First-principles data

r²SCAN+U predicts that tetragonal gadolinium molybdenum oxide Gd2Mo2O7 in I4_1/a has an average gadolinium spin moment with its induced spin polarisation included of 7 μB and an average molybdenum spin moment with its induced spin polarisation included of 2 μB.

r²SCAN predicts that tetragonal Sc-Co-Sn compound ScCo4Sn6 in I-42m has an average cobalt spin moment with its induced spin polarisation included of 0.35 μB.

r²SCAN predicts that tetragonal Ti-V-Ni compound TiVNi in P4/nmm (remark: With all its spins parallel, the crystal lies 4.8 meV per spin above this order in r2SCAN, which is far less than in the model. So its spins don't follow the model, and none of these values can be relied on) has an average vanadium spin moment with its induced spin polarisation included of 0.67 μB.

r²SCAN gives tetragonal magnesium iron vanadium oxide Mg14FeVO16 in P4/mmm an average iron spin moment with its induced spin polarisation included of 3.94 μB and an average vanadium spin moment with its induced spin polarisation included of 2.96 μB.

r²SCAN+U predicts that orthorhombic Li5CrBr4Cl4 in Cmmm has an average chromium spin moment with its induced spin polarisation included of 3 μB.

r²SCAN+U gives orthorhombic zinc chromium rhodium oxide ZnCrRhO4 in Imma an average chromium spin moment with its induced spin polarisation included of 3 μB.

r²SCAN gives orthorhombic CaMnOSe in Pnma an average manganese spin moment with its induced spin polarisation included of 5 μB.

r²SCAN+U gives monoclinic Gd2Cu(SeO3)4 in P2_1/c an average gadolinium spin moment with its induced spin polarisation included of 7 μB and an average copper spin moment with its induced spin polarisation included of 1 μB.

r²SCAN gives Mg3NiO4 in Pm-3m an average nickel spin moment with its induced spin polarisation included of 1.8 μB.

r²SCAN gives tetragonal V-Ni-Ga compound VNi5Ga4 in P4/mmm an average vanadium spin moment with its induced spin polarisation included of 2.13 μB.

r²SCAN gives K2LiMnH6 in P-3m1 an average manganese spin moment with its induced spin polarisation included of 2 μB.

r²SCAN+U gives Cr3B7O13I boracite an average chromium spin moment with its induced spin polarisation included of 4 μB.

r²SCAN+U predicts that cubic sodium europium manganese hydride NaEuMnH6 in F-43m has an average europium spin moment with its induced spin polarisation included of 6.99 μB and an average manganese spin moment with its induced spin polarisation included of 1.98 μB.

r²SCAN predicts that orthorhombic copper nickel cobalt selenide CuNiCoSe4 in Imma has an average nickel spin moment with its induced spin polarisation included of 0.27 μB.

r²SCAN+U gives tetragonal FeGeSbO6 in P4_2nm an average iron spin moment with its induced spin polarisation included of 5 μB.

r²SCAN+U predicts that YNi(SO4)(OH)3 in Pnma has an average nickel spin moment with its induced spin polarisation included of 2 μB.

r²SCAN+rVV10 predicts that tetragonal K2MnGeTe4 in I-42m has an average manganese spin moment with its induced spin polarisation included of 5 μB.

r²SCAN gives orthorhombic copper cobalt oxide Cu2CoO3 in Pmmn an average copper spin moment with its induced spin polarisation included of 0.69 μB and an average cobalt spin moment with its induced spin polarisation included of 2.92 μB.

r²SCAN+U+rVV10 predicts that monoclinic manganese rhenium oxide MnRe2O8 in C2/m has an average manganese spin moment with its induced spin polarisation included of 5 μB.

r²SCAN+U gives Co3B7O13I in R3c an average cobalt spin moment with its induced spin polarisation included of 3 μB.

r²SCAN gives tetragonal strontium zinc platinum oxide Sr2ZnPtO6 in I4/m an average platinum spin moment with its induced spin polarisation included of 1.99 μB.

r²SCAN+U+rVV10 predicts that tetragonal francium manganese bromide Fr3Mn2Br7 in I4/mmm has an average manganese spin moment with its induced spin polarisation included of 5 μB.

r²SCAN gives monoclinic Ni-Ir-Pt compound Ni3Ir2Pt2 in C2/m an average iridium spin moment with its induced spin polarisation included of 0.46 μB and an average platinum spin moment with its induced spin polarisation included of 0.27 μB.

r²SCAN gives orthorhombic Mg-Co-Ga compound MgCo2Ga3 in Cmcm (remark: With all its spins parallel, the crystal lies 24 meV per spin above this order in r2SCAN, which is far less than in the model. So its spins don't follow the model, and none of these values can be relied on) an average cobalt spin moment with its induced spin polarisation included of 0.69 μB.

r²SCAN+rVV10 predicts that Cs2NiVS4 in C2/c has an average nickel spin moment with its induced spin polarisation included of 1 μB.

r²SCAN+U gives tetragonal CrMoO4F in P4/nmm an average chromium spin moment with its induced spin polarisation included of 3 μB.

r²SCAN+U predicts that Ba2CrZrO6 in I4/mmm has an average chromium spin moment with its induced spin polarisation included of 2 μB.

r²SCAN+rVV10 gives triclinic C18H10Cl8CuF4N2S2 in P-1 an average copper spin moment with its induced spin polarisation included of 1 μB.

r²SCAN+U+rVV10 gives monoclinic rubidium potassium copper bromide RbKCuBr4 in P2_1/m an average copper spin moment with its induced spin polarisation included of 1 μB.

r²SCAN predicts that tetragonal Hf-Ti-Mn compound HfTiMn2 in P4/mmm has an average manganese spin moment with its induced spin polarisation included of 1.79 μB.

r²SCAN+rVV10 predicts that monoclinic silver magnesium chloride AgMg3Cl8 in C2/m has an average silver spin moment with its induced spin polarisation included of 1 μB.

r²SCAN+U predicts that K2CrOF5 in Cmcm has an average chromium spin moment with its induced spin polarisation included of 1 μB.